* CuGaSSe (space group Cc, #9): AM05+U mean atomic volume 20.0 A^3/atom